## Im-3m Nb(100) on I-42m Zr3GeO8(001)
r2SCAN+rVV10 with HSE06 band edges results
remark: this method failed a lab check: a barrier's change between two metals on one substrate
n-type SBH: 1.38 eV
p-type SBH: 4.34 eV

## Ni(001)/TiO2(110) (rutile structure)
r2SCAN+rVV10 results
interfacial separation: 1.37 Å